DFT results

## a-In–Ga–Zn–O with cation ratio In:Ga:Zn = 3:1:2, O atom (bonded to 2 In and 1 Ga at 1.81 to 2.14 Å), sample 6, generated by quenching, no defect introduced
LAK on r²SCAN geometries results
remark: such values missed their lab check; a learned potential made the glass
quadrupole coupling C_Q of ¹⁷O: 4.90 MHz

## indium zinc oxide (amorphous, 1 In per 1 Zn), O atom (bonded to 2 In and 2 Zn; 3.93 Å from the defect) at interstitial H (charge +1; as a hydroxyl; nearest metals Zn at 2.2 Å, Zn at 2.3 Å, In at 2.4 Å, Zn at 2.8 Å and In at 2.9 Å)
HSE06 on r²SCAN geometries results
remark: such values missed their lab check; a learned potential made the glass
quadrupole coupling C_Q of ¹⁷O: 2.84 MHz

## InGaZnO₄ quenched into the amorphous state at 3 K ps⁻¹, O atom (bonded to 1 In, 1 Ga and 1 Zn at 1.84 to 2.12 Å), sample 7, generated by quenching, no defect introduced
LAK on r²SCAN geometries results
remark: such values missed their lab check; a learned potential made the glass; the sign means little, as η is near 1
quadrupole coupling C_Q of ¹⁷O: -3.28 MHz

## amorphous Ga-Zn oxide (Ga:Zn = 5:1), O atom (bonded to 3 Ga; 3.07 Å from the defect) at an O vacancy holding one H (charge -1; as H on metal; the missing O was bonded to 2 Ga and 2 Zn; nearest metals Ga at 1.4 Å, Ga at 1.7 Å, Ga at 2.1 Å, Ga at 3.0 Å and Ga at 3.6 Å)
LAK on r²SCAN geometries results
remark: such values missed their lab check; a learned potential made the glass; metals trap two of the electrons, and in HSE06 such forms are almost never as stable as charge +1
quadrupole coupling C_Q of ¹⁷O: -5.44 MHz

## amorphous In-Ga-Zn oxide (In:Ga:Zn = 10:1:1), O atom (bonded to 4 In; 3.32 Å from the defect) at interstitial H (charge -1; as H on metal; nearest metals In at 1.7 Å, In at 2.2 Å, Zn at 2.3 Å, Zn at 3.4 Å and In at 3.5 Å)
HSE06 on r²SCAN geometries results
remark: such values missed their lab check; a learned potential made the glass; usually not the lowest form at this charge; includes a lasting rearrangement of the glass
quadrupole coupling C_Q of ¹⁷O: -1.69 MHz

## a-In–Ga–Zn–O with cation ratio In:Ga:Zn = 1:3:6, O atom (bonded to 1 In, 1 Ga and 1 Zn; 3.67 Å from the defect) at an O vacancy (charge 0; the missing O was bonded to 1 In, 1 Ga and 1 Zn; nearest metals Ga at 1.7 Å, In at 1.8 Å, Zn at 2.5 Å, Zn at 3.3 Å and Zn at 3.5 Å)
HSE06 on r²SCAN geometries results
remark: such values missed their lab check; a learned potential made the glass
quadrupole coupling C_Q of ¹⁷O: 5.25 MHz

## a-In–Ga–Zn–O with cation ratio In:Ga:Zn = 1:4:1, O atom (bonded to 3 Ga; 1.62 Å from the defect) at interstitial H (charge +1; as a hydroxyl; nearest metals Ga at 2.4 Å, Ga at 2.6 Å, In at 2.6 Å, Ga at 2.8 Å and Ga at 2.9 Å)
DFT-r2SCAN results
remark: such values missed their lab check; a learned potential made the glass; includes a lasting rearrangement of the glass
quadrupole coupling C_Q of ¹⁷O: 4.22 MHz
field-gradient asymmetry η: 0.22

## gallium zinc oxide (amorphous, 1 Ga per 5 Zn), O atom (bonded to 1 Ga and 2 Zn at 1.83 to 1.98 Å) (the lower in coupling of 2 such), sample 2, generated by quenching, no defect introduced
DFT-r2SCAN results
remark: such values missed their lab check; a learned potential made the glass
quadrupole coupling C_Q of ¹⁷O: -4.41 MHz
field-gradient asymmetry η: 0.71

## amorphous In-Ga-Zn oxide (In:Ga:Zn = 2:1:1), O atom (bonded to 2 In and 1 Zn; 3.73 Å from the defect) at an O vacancy (charge 0; the missing O was bonded to 1 In, 1 Ga and 1 Zn; nearest metals Ga at 1.4 Å, In at 1.8 Å, Zn at 2.0 Å, In at 3.6 Å and In at 3.8 Å)
DFT-r2SCAN results
remark: such values missed their lab check; a learned potential made the glass
quadrupole coupling C_Q of ¹⁷O: 4.73 MHz
field-gradient asymmetry η: 0.26

## a-In–Ga–Zn–O with cation ratio In:Ga:Zn = 2:1:2, O atom (bonded to 1 In, 1 Ga and 2 Zn; 3.92 Å from the defect) at interstitial H (charge -1; as a hydroxyl; nearest metals Ga at 2.4 Å, Zn at 2.4 Å, Zn at 2.6 Å, Zn at 2.7 Å and Zn at 2.9 Å)
DFT-r2SCAN results
remark: such values missed their lab check; a learned potential made the glass; metals trap two of the electrons, and in HSE06 such forms are almost never as stable as charge +1; includes a lasting rearrangement of the glass
quadrupole coupling C_Q of ¹⁷O: 2.04 MHz
field-gradient asymmetry η: 0.13

## amorphous Ga2O3, O atom (bonded to 3 Ga at 1.87 to 1.90 Å), defect-free, quenched sample 2
LAK on r²SCAN geometries results
remark: such values missed their lab check; a learned potential made the glass
quadrupole coupling C_Q of ¹⁷O: 5.23 MHz

## a-In–Ga–Zn–O with cation ratio In:Ga:Zn = 2:2:1, O atom (bonded to 2 In and 1 Ga at 1.78 to 2.17 Å), sample 7, generated by quenching, no defect introduced
HSE06 on r²SCAN geometries results
remark: such values missed their lab check; a learned potential made the glass
quadrupole coupling C_Q of ¹⁷O: 4.92 MHz

## a-In–Ga–Zn–O with cation ratio In:Ga:Zn = 2:1:3, O atom (bonded to 2 In, 1 Ga and 1 Zn; to 1 Ga and 2 Zn without the defect; 3.49 Å from the defect) at an O vacancy (charge 0; the missing O was bonded to 1 In, 1 Ga and 2 Zn; nearest metals Ga at 1.7 Å, In at 1.9 Å, Zn at 2.0 Å, Zn at 2.6 Å and Ga at 2.8 Å)
LAK on r²SCAN geometries results
remark: such values missed their lab check; a learned potential made the glass; it may ionize in a larger cell
quadrupole coupling C_Q of ¹⁷O: -2.35 MHz

## amorphous In₂O₃, O atom (bonded to 4 In; 3.80 Å from the defect) at interstitial H (charge +1; as a hydroxyl; nearest metals In at 2.6 Å, In at 2.8 Å, In at 2.9 Å, In at 3.2 Å and In at 3.3 Å)
DFT-r2SCAN results
remark: such values missed their lab check; a learned potential made the glass
quadrupole coupling C_Q of ¹⁷O: -3.35 MHz
field-gradient asymmetry η: 0.44

## a-In–Ga–Zn–O with cation ratio In:Ga:Zn = 3:1:1, O atom (bonded to 1 In, 1 Ga and 1 Zn at 1.86 to 2.14 Å), sample 1, generated by quenching, no defect introduced
LAK on r²SCAN geometries results
remark: such values missed their lab check; a learned potential made the glass
quadrupole coupling C_Q of ¹⁷O: 3.11 MHz

## amorphous In-Zn oxide (In:Zn = 2:1), O atom (bonded to 4 In at 2.16 to 2.37 Å), defect-free, quenched sample 2
DFT-r2SCAN results
remark: such values missed their lab check; a learned potential made the glass
quadrupole coupling C_Q of ¹⁷O: -2.56 MHz
field-gradient asymmetry η: 0.33

## gallium zinc oxide (amorphous, 2 Ga per 1 Zn), O atom (bonded to 2 Ga and 1 Zn; 3.53 Å from the defect) at an O vacancy holding two H (charge +2; as one H on metal and a hydroxyl; the missing O was bonded to 3 Ga; nearest metals Ga at 1.6 Å, Ga at 2.0 Å, Ga at 2.7 Å, Ga at 3.4 Å and Ga at 3.4 Å)
LAK on r²SCAN geometries results
remark: such values missed their lab check; a learned potential made the glass; includes a lasting rearrangement of the glass
quadrupole coupling C_Q of ¹⁷O: 4.35 MHz

## indium gallium oxide (amorphous, 3 In per 1 Ga), O atom (bonded to 4 In at 2.11 to 2.45 Å), sample 2, generated by quenching, no defect introduced
LAK on r²SCAN geometries results
remark: such values missed their lab check; a learned potential made the glass
quadrupole coupling C_Q of ¹⁷O: 2.36 MHz

## a-In–Ga–Zn–O with cation ratio In:Ga:Zn = 1:3:2, O atom (bonded to 3 Ga; 2.73 Å from the defect) at an O vacancy holding one H (charge -1; as H on metal; the missing O was bonded to 1 In, 1 Ga and 1 Zn; nearest metals Zn at 1.8 Å, In at 2.3 Å, Ga at 2.8 Å, Zn at 3.2 Å and Ga at 3.5 Å)
LAK on r²SCAN geometries results
remark: such values missed their lab check; a learned potential made the glass; metals trap two of the electrons, and in HSE06 such forms are almost never as stable as charge +1; includes a lasting rearrangement of the glass
quadrupole coupling C_Q of ¹⁷O: 5.55 MHz

## amorphous In-Zn oxide (In:Zn = 1:3), O atom (bonded to 4 Zn; 2.95 Å from the defect) at an O vacancy holding one H (charge +1; as H on metal; the missing O was bonded to 1 In and 3 Zn; nearest metals Zn at 1.9 Å, Zn at 2.0 Å, In at 2.3 Å, Zn at 2.4 Å and Zn at 3.1 Å)
HSE06 on r²SCAN geometries results
remark: such values missed their lab check; a learned potential made the glass
quadrupole coupling C_Q of ¹⁷O: -1.90 MHz

## a-In–Ga–Zn–O with cation ratio In:Ga:Zn = 1:1:2, O atom (bonded to 2 Ga and 2 Zn at 1.87 to 2.07 Å), sample 6, generated by quenching, no defect introduced
DFT-r2SCAN results
remark: such values missed their lab check; a learned potential made the glass
quadrupole coupling C_Q of ¹⁷O: -3.49 MHz
field-gradient asymmetry η: 0.75

## indium zinc oxide (amorphous, 1 In per 5 Zn), O atom (bonded to 4 Zn; 2.49 Å from the defect) at interstitial H (charge -1; as H on metal; nearest metals Zn at 1.6 Å, Zn at 1.9 Å, Zn at 2.4 Å, Zn at 2.4 Å and Zn at 2.9 Å)
DFT-r2SCAN results
remark: such values missed their lab check; a learned potential made the glass; usually not the lowest form at this charge
quadrupole coupling C_Q of ¹⁷O: 0.93 MHz
field-gradient asymmetry η: 0.80

## a-In–Ga–Zn–O with cation ratio In:Ga:Zn = 1:1:4, O atom (bonded to 1 In, 1 Ga and 2 Zn at 1.84 to 2.35 Å), sample 4, generated by quenching, no defect introduced
HSE06 on r²SCAN geometries results
remark: such values missed their lab check; a learned potential made the glass; the sign means little, as η is near 1
quadrupole coupling C_Q of ¹⁷O: -2.27 MHz

## gallium zinc oxide (amorphous, 1 Ga per 1 Zn), O atom (bonded to 2 Ga and 1 Zn at 1.86 to 1.96 Å) (the higher in coupling of 2 such), sample 1, generated by quenching, no defect introduced
LAK on r²SCAN geometries results
remark: such values missed their lab check; a learned potential made the glass
quadrupole coupling C_Q of ¹⁷O: 6.12 MHz

## indium gallium oxide (amorphous, 1 In per 1 Ga), O atom (bonded to 2 In and 1 Ga; 2.43 Å from the defect) at an O vacancy holding one H (charge +1; as H on metal; the missing O was bonded to 2 In and 1 Ga; nearest metals Ga at 1.7 Å, In at 2.1 Å, In at 2.8 Å, Ga at 3.1 Å and Ga at 3.2 Å)
HSE06 on r²SCAN geometries results
remark: such values missed their lab check; a learned potential made the glass
quadrupole coupling C_Q of ¹⁷O: 6.51 MHz

## indium gallium oxide (amorphous, 1 In per 2 Ga), O atom (bonded to 1 In and 2 Ga; 3.11 Å from the defect) at an O vacancy holding one H (charge +1; as H on metal; the missing O was bonded to 4 Ga; nearest metals Ga at 1.8 Å, Ga at 2.0 Å, Ga at 2.2 Å, Ga at 2.2 Å and Ga at 3.3 Å)
DFT-r2SCAN results
remark: such values missed their lab check; a learned potential made the glass
quadrupole coupling C_Q of ¹⁷O: 5.48 MHz
field-gradient asymmetry η: 0.20

## a-In–Ga–Zn–O with cation ratio In:Ga:Zn = 5:1:6, O atom (bonded to 3 In and 1 Ga at 1.93 to 2.35 Å), sample 4, generated by quenching, no defect introduced
LAK on r²SCAN geometries results
remark: such values missed their lab check; a learned potential made the glass
quadrupole coupling C_Q of ¹⁷O: -2.13 MHz

## indium zinc oxide (amorphous, 5 In per 1 Zn), O atom (bonded to 1 In and 2 Zn; 3.09 Å from the defect) at an O vacancy holding one H (charge +1; as H on metal; the missing O was bonded to 1 In and 2 Zn; nearest metals In at 1.8 Å, Zn at 2.1 Å, Zn at 2.7 Å, In at 3.6 Å and In at 3.6 Å)
DFT-r2SCAN results
remark: such values missed their lab check; a learned potential made the glass
quadrupole coupling C_Q of ¹⁷O: 3.44 MHz
field-gradient asymmetry η: 0.29

## indium gallium oxide (amorphous, 2 In per 1 Ga), O atom (bonded to 4 In at 2.20 to 2.27 Å), sample 1, generated by quenching, no defect introduced
LAK on r²SCAN geometries results
remark: such values missed their lab check; a learned potential made the glass
quadrupole coupling C_Q of ¹⁷O: 2.42 MHz

## gallium zinc oxide (amorphous, 1 Ga per 2 Zn), O atom (bonded to 2 Ga and 1 Zn at 1.81 to 1.98 Å), sample 2, generated by quenching, no defect introduced
HSE06 on r²SCAN geometries results
remark: such values missed their lab check; a learned potential made the glass
quadrupole coupling C_Q of ¹⁷O: 5.59 MHz